First-principles data

Within r²SCAN+rVV10, the (100) surface of TiCoNiZn (space group I-4m2) (5.8 Å film) is found to have an electron work function of 4.43 eV.

Within HSEsol, the (110) surface of Y5Ag intermetallic (space group P4/mmm, no. 123) (d_slab = 7.5 Å) is found to have an electron work function of 2.84 eV.

The (10-10) surface of Sc3Ru3BP2 (space group P-62m) (5.6 Å film) was studied in HSE12s, where its electron work function equals 3.55 eV.

Within TASK, the (11-20) surface of RbIrTe2 (rubidium iridium telluride) (space group R-3m, no. 166) (d_slab = 6.2 Å) is found to have an electron work function of 2.91 eV.

The (110) surface of Ti2TaMn intermetallic (space group P4/mmm, no. 123) (d_slab = 4.2 Å) was studied in TM, where its electron work function equals 4.33 eV.

The (11-20) surface of MgV4GaC2 (magnesium vanadium gallium carbide) (space group P-6m2, no. 187) (d_slab = 7.3 Å) was studied in HSEsol, where its electron work function equals 3.57 eV.

Within sX-LDA, the (100) surface of Sr2InSn (space group P21/m) (18.7 Å film) is found to have an electron work function of 3.24 eV.

Within r²SCAN+SOC, the (010) Pd5PtGeSi2 surface (space group Amm2, no. 38) (d_slab = 22.3 Å) is found to have an electron work function of 4.65 eV.

Within r²SCAN+SOC, the (10-11) surface of IrPd2Sn4 intermetallic (space group R-3m, no. 166) (d_slab = 10.8 Å) is found to have an electron work function of 4.36 eV.

Within rev-vdW-DF2, the (11-20) surface of TiAuAl intermetallic (space group P-6m2, no. 187) (d_slab = 10.9 Å) is found to have an electron work function of 4.82 eV.

The (110) surface of CaPtPdIn (space group F-43m) (9.4 Å film) was studied in rev-vdW-DF2 (remark: doubtful), where its electron work function equals 3.32 eV.

The (110) surface of Y2ScZn intermetallic (space group P4mm, no. 99) (d_slab = 12.1 Å) was studied in PBEsol, where its electron work function equals 3.18 eV.

The (101) surface of WCo3Al2 intermetallic (space group P4/mmm, no. 123) (d_slab = 7.9 Å) was studied in r²SCAN, where its electron work function equals 4.15 eV.

The (11-20) surface of Co2AgAl4 intermetallic (space group R-3m, no. 166) (d_slab = 4.2 Å) was studied in MS0 (remark: doubtful), where its electron work function equals 4.39 eV.

The (101) surface of Rh5Cu intermetallic (space group P4/mmm, no. 123) (d_slab = 10.4 Å) was studied in HSE06, where its electron work function equals 4.64 eV.

Within mBEEF, the (001) surface of SrAgVTe3 (strontium silver vanadium telluride) (space group P21/m, no. 11) (d_slab = 9.4 Å) is found to have an electron work function of 5.35 eV.

A (001) thin film of Au5Zn2Ga2 intermetallic (~10 Å thick, indexed on the ordered crystal's axes, outermost Au replaced by Pt) was studied in LDA, where its electron work function equals 4.46 eV.

Within LDA, the (110) surface of cadmium monoxide (CdO) (space group I4/mcm, no. 140) (d_slab = 10.8 Å) (remark: doubtful) is found to have an electron work function of 5.09 eV.

Within PBEsol, the (10-10) surface of Co5Pd intermetallic (space group P-3m1, no. 164) (d_slab = 13.1 Å) is found to have an electron work function of 4.79 eV.

The (110) surface of CoNiZn2 intermetallic (space group Fm-3m, no. 225) (d_slab = 4.0 Å) was studied in rVV10+SOC, where its electron work function equals 4.52 eV.

The (110) surface of Ti3Ru2Pt (space group P4/mmm) (4.4 Å film) was studied in HSE06, where its electron work function equals 4.21 eV.

The (110) surface of YZrCo2 (space group P4/mmm) (9.0 Å film) was studied in HSE12s, where its electron work function equals 3.60 eV.

The (11-20) surface of SrAl intermetallic (space group R-3m, no. 166) (d_slab = 4.5 Å) was studied in PBEsol, where its electron work function equals 2.96 eV.

Within PBEsol, a (0001) thin film of Rh2Pd3 intermetallic (t_film ≈ 11 Å, surface ∥ parent {111}_cubic) is found to have an electron work function of 5.42 eV.

the (001) rock-salt cerium monoantimonide surface (d_slab = 9.4 Å) was studied in r²SCAN, where its electron work function equals 3.66 eV.

Within MS-PBEl, the (001) surface of Ti6Ru5Ir intermetallic (space group Immm, no. 71) (d_slab = 19.4 Å) is found to have an electron work function of 4.40 eV.

Within mTASK, an atomically thin sheet of Zr2TaSe6 (zirconium tantalum selenide) is found to have an electron work function of 4.72 eV.

The (110) surface of PtZnIn intermetallic (space group F-43m, no. 216) (d_slab = 6.5 Å) was studied in PBEsol, where its electron work function equals 4.33 eV.

Within r²SCAN, the (110) surface of IrRhAl2 (space group Fm-3m) (8.4 Å film) is found to have an electron work function of 5.03 eV.

Within r²SCAN, the (110) surface of Ti3Ru intermetallic (space group Fm-3m, no. 225) (d_slab = 8.8 Å) is found to have an electron work function of 4.13 eV.

Within HSE03+SOC, the (100) surface of ScHf2Si2 (scandium hafnium silicide) (space group P4/mbm, no. 127) (d_slab = 7.0 Å) is found to have an electron work function of 3.64 eV.

Within PBEsol, the (100) surface of LaRuFeP2 (space group I-4m2) (5.9 Å film) is found to have an electron work function of 4.12 eV.